First-principles data

The reaction Si-O + NH3 → Si-NH2 + H-O of one molecule with one Si-O bond in ZrSiO4 with an amorphous structure (for one 1.64 Å Si–O bond chosen for a low-energy transition state, attacked Si bonded to 4 O, leaving O bonded to 1 Si and 2 Zr at 100° and 137° to that bond) was studied in r2SCAN+rVV10 (remark: this method missed its lab check on reaction energies; a learned potential made the glass; other bonds change too; the search is unsure in glasses with a metal), where its free energy of reaction (each gas at 1 bar, 25 °C) equals 0.33 eV, its free energy of reaction (each gas at 1 bar, 400 °C) equals 0.94 eV and its free energy of reaction (each gas at 1 bar, 900 °C) equals 1.71 eV.

The reaction Si-H + HCl → Si-Cl + H2 of one molecule with one Si-H bond in amorphous hydrogenated silicon with 10 at.% hydrogen content (simulated as H12Si108) (one typical site, bond length 1.5 Å, first shell of attacked Si: H 1.50 Å, Si 2.38 Å, Si 2.39 Å, Si 2.41 Å, first shell of leaving H: 1 Si) was studied in r2SCAN+rVV10 (remark: this method missed its lab check on reaction energies; a learned potential made the glass; some cells of the glass have a lower form), where its free energy of reaction (each gas at 1 bar, with the by-product removed to the gas, 25 °C) equals -0.20 eV, its free energy of reaction (each gas at 1 bar, with the by-product removed to the gas, 400 °C) equals -0.10 eV and its free energy of reaction (each gas at 1 bar, with the by-product removed to the gas, 900 °C) equals 0.00 eV.

The reaction Si-O + HF → Si-F + H-O of one molecule with one Si-O bond in Na2Si2O5 with an amorphous structure (representative scissile bond of 1.61 Å, attacked Si center 4-fold coordinated by O, departing O 2-fold by Si with a bond angle of 162°) was studied in r2SCAN+rVV10 (remark: this method missed its lab check on reaction energies; a learned potential made the glass; other bonds change too; the search is unsure in glasses with a metal), where its free energy of reaction (each gas at 1 bar, 25 °C) equals 0.29 eV, its free energy of reaction (each gas at 1 bar, 400 °C) equals 0.87 eV and its free energy of reaction (each gas at 1 bar, 900 °C) equals 1.62 eV.